Calculated properties

HSE gives the (010) surface of BaHOCl in Pnma (9.5 Å film) an ionization energy of 6.66 eV.